Zr4Cu (I4/mmm) (on the lattice of Zr4Ag) was studied in r2SCAN (remark: doubtful), where its ab-plane unscreened plasma frequency equals 3.089 eV.

Within r2SCAN, Cd$_{3}$HgS$_{3}$Te (R3m) is found to have a lowest optical phonon frequency at Γ (imaginary shown as negative) of 26.65 1/cm.

Mg$_{2}$SiO$_{4}$ (P$\bar{3}$m1) (-1.2% uniaxial deformation along [1$\bar{1}$00]) was studied in PBEsol, where its calculated VBM–CBM gap equals 4.71 eV. Experiment gives unstrained Mg2SiO4 (forsterite, Pnma) a band gap of 8.7 eV (300 K, normal-incidence specular reflectance).

Within r2SCAN+rVV10, CsRb2TcO4 (I-4) (remark: doubtful: it relaxed to a cell whose proportions differ from the given one's by over 8%) is found to have a reciprocal of the direction-averaged inverse hole effective mass of 4.641 m_e.

Within r2SCAN, LaY$_{2}$Rh$_{3}$C$_{6}$ (C2) is found to have an electronic density of states near the Fermi level (within about 0.4 eV) of 0.189 states/eV per atom, a highest Γ-point phonon frequency of the simulation cell of 1456 1/cm and an alloy formation enthalpy from the Amm2 parent compounds YRhC$_{2}$ and LaRhC$_{2}$ of 17.42 meV/atom.

Within N12, ordered Sn$_{0.25}$Ge$_{0.375}$Si$_{0.375}$ (Pm) is found to have a heat of formation of 0.11 eV atom⁻¹.

Within WC, SrGaTaO$_{5}$ (C2/c) is found to have a calculated direct band gap of 3.653 eV.

Within AM05, NbCd3 (Pm-3m) is found to have an electronic density of states near the Fermi level (within about 0.2 eV) of 0.425 states/eV per atom and an average band velocity magnitude at E$_{F}$ of 4.740 10⁵ m/s.